First-principles data

* freestanding (111)-oriented Hf0.5Zr0.5O2 thin film 3 cation layers thick, cut from the ferroelectric orthorhombic Pca2_1 phase, polar axis c, Hf and Zr in alternate planes, in-plane lattice relaxed, with areas as cut, bare: r²SCAN+rVV10 (remark: the same calculation in HSE06 missed its lab check; the k-mesh can miss a band edge) ionisation energy (from the bulk band edge, polarization's positive face) 6.68 eV, ionisation energy (from the bulk band edge, polarization's negative face) 7.87 eV
* unsupported GaN(100) film (NaCl structure, Fm-3m, 8 cation layers), bare: one-shot HSE06 on r²SCAN+rVV10 orbitals and geometries (remark: not checked against measurements; the k-mesh can miss a band edge) ionisation energy (mean of both faces) 5.28 eV, electron affinity (mean of both faces) 4.00 eV, calculated band gap (counting any surface states) 1.29 eV
* self-standing TiO2(100) film of 6 cationic layers derived from the bulk brookite structure, indexed on a 9.2 × 5.4 × 5.1 Å cell, with 3 HF taken up on each face per 28 Å² cell: HSE06 on r²SCAN+rVV10 geometries (remark: not checked against measurements; some molecules are loosely bound and turn easily; sensitive to the arrangement of H; the k-mesh can miss a band edge) ionisation energy (mean of both faces) 8.95 eV, electron affinity (mean of both faces) 4.86 eV, calculated band gap (counting any surface states) 4.09 eV
* T-phase (P42/nmc) ZrO2 (001) film with 4 layers of metal ions and vacuum on both sides, indexed on a 3.6 × 3.6 × 5.2 Å cell, with 2 × (O replaced by 2 F) on each face per 26 Å² cell: HSE06 on r²SCAN+rVV10 geometries (remark: not checked against measurements; the film left that phase as it relaxed, and what it became depends on the search; the k-mesh can miss a band edge) ionisation energy (mean of both faces) 8.83 eV, electron affinity (mean of both faces) 3.28 eV, calculated band gap (counting any surface states) 5.55 eV
* isolated slab with 5 metal-atom layers built from bulk P21/c HfO2 in the (111) orientation, with 6 H2O taken up on each face per 49 Å² cell: r²SCAN+rVV10 (remark: the same calculation in HSE06 missed its lab check; some molecules are loosely bound and turn easily; sensitive to the arrangement of H; the k-mesh can miss a band edge) ionisation energy (from the bulk band edge, mean of both faces) 6.01 eV
* 8-cation-layer α-Al2O3(01-12) slab (corundum, R-3c) in vacuum, indexed on a 4.8 × 4.8 × 13.0 Å cell, with 1 × (O replaced by NH) on each face per 24 Å² cell: one-shot HSE06 on r²SCAN+rVV10 orbitals and geometries (remark: not checked against measurements; sensitive to the arrangement of H; the k-mesh can miss a band edge) ionisation energy (mean of both faces) 6.53 eV, electron affinity (mean of both faces) 1.44 eV, calculated band gap (counting any surface states) 5.09 eV
* substrate-free SnO2 film (tetragonal rutile, P42/mnm) with (101) orientation and 6 layers of cations, at -2% biaxial strain, bare: one-shot HSE06 on r²SCAN+rVV10 orbitals and geometries (remark: not checked against measurements; the k-mesh can miss a band edge) ionisation energy (mean of both faces) 8.51 eV
* substrate-free GeO2 film (tetragonal rutile, P42/mnm) with (110) orientation and 4 layers of cations, at -2% biaxial strain, bare: r²SCAN+rVV10 (remark: the same calculation in HSE06 missed its lab check; the k-mesh can miss a band edge) ionisation energy (from the bulk band edge, mean of both faces) 8.78 eV